DFT results

SiO2 layer on Si0.75Ge0.25(001) strained to match silicon in-plane, Si dangling bond (backed by two Si and one Ge, a model of the Pb1 centre) with added O near the interface, 1.0 Å from interface 1 on the Si0.75Ge0.25 side
functional: HISS
remark: one site in one model; a lower structure may be missing; the passivant also bonds to other atoms; its rebonding leaves an atom further out short of a bond; its depth differs with its charge; the same calculation in HSE06 missed its lab check
ε(+1/0) − E_VBM, Si0.75Ge0.25: 0.06 eV
ε(0/-1) − E_VBM, Si0.75Ge0.25: 0.99 eV

oxygen vacancy near the interface of a HfO2/SiO2 bilayer on (001)-oriented Si0.75Ge0.25 strained to the lattice parameter of Si, in amorphous SiO2, 1.3 Å from interface 1, where SiO2 meets the top (001) surface of Si0.75Ge0.25
functional: HSE06
remark: one site in one model; a metastable level; this method missed its lab check
ε(+2/+1) − E_VBM, Si0.75Ge0.25: 0.16 eV